First-principles data

LDA gives half-Heusler ScPtSb (F-43m) (compare: mixture) a V$_{LDA}$ of 20.44 A^3/atom and an energy of formation ΔE$_{f}$ (DFT-LDA) of -1.222 eV atom⁻¹. r2SCAN predicts that F$_{10}$Ge$_{2}$Pb (No. 2) has a net magnetization of 0.0 μ_B/atom.